Computed values

formula	case	method	remark	result
a-Al2O3 (7.2 OH/nm²)	reaction O-H* + MoO2(acac)2 → O-MoO2(acac)* + Hacac (MoO2(acac)2 = bis(acetylacetonato)dioxomolybdenum) at a full inhibitor layer of bis(dimethylamino)dimethylsilane (bound by SiMe2(NMe2)2 + H* → SiC4H12N* + C2H7N; 1.8 per nm²), 1.11 nm² slab cell, gas phase at 10 Pa	transition-state theory on HSE06-D3(BJ)//r2SCAN+rVV10	not checked against measurements; a higher saddle may lie on the way; an unconfirmed saddle; crowded by its periodic images; one patch of a glass that a learned potential made; the slab has a lower form; with estimated vibrations	log10 of the net rate per site in s⁻¹, ignoring competing reactions (150 °C) -5.4; log10 of the net rate per site in s⁻¹, ignoring competing reactions (250 °C) -5.2; log10 of the net rate per site in s⁻¹, ignoring competing reactions (350 °C) -5.1
β-Si3N4(0001) with 6.0 OH and 6.0 NH per nm², carrying the product of O-H* + Mo(NMe2)4 → O-Mo(NMe2)3* + HNMe2	reaction Mo(NMe2)3* + H2 → MoH(NMe2)2* + HNMe2, lateral cell area: 1.50 nm²	r2SCAN+rVV10	the precursor's own reaction is doubtful; the slab has a lower form	Bader charge of the reacting Mo atom at the transition state 1.86 e; Bader charge of the reacting N atom at the transition state -1.14 e